Computed values

compound & symmetry & system & method & result \\
\hline
CuSc$_5$S$_8$ & F$\bar{4}$3m & - & r²SCAN & average self-force constant of Cu 44 N/m; average self-force constant of Sc 144 N/m; average self-force constant of S 121 N/m \\
LaYO$_3$ (lanthanum yttrium oxide) & P2$_1$/m & electrons as charge carriers & HSE06 with spin–orbit coupling & Seebeck coefficient (1e+18 cm⁻³ doping, 300 K) -435 uV/K; Seebeck coefficient (1e+19 cm⁻³ doping, 300 K) -242 uV/K; Seebeck coefficient (1e+20 cm⁻³ doping, 300 K) -85 uV/K; Seebeck coefficient (1e+21 cm⁻³ doping, 300 K) -19 uV/K \\
CuBC$_4$N$_4$ (copper(I) tetracyanoborate) & P$\bar{4}$3m & - & r²SCAN & largest longitudinal component of the piezoelectric stress tensor in any direction 0.12 C m⁻²; maximum longitudinal piezoelectric coefficient d$_{33}$* 5.8 pC/N; largest piezoelectric shear constant d 10.1 pC/N; unsigned hydrostatic piezo coefficient d$_h$ 0.0 pC/N; maximum longitudinal g coefficient 193 mV m/N; largest squared thickness coupling factor 0.6 % \\
Ba2FeNbO6 & Fm-3m & - & r2SCAN+U and HSE06 & static dielectric constant κ 64.5 \\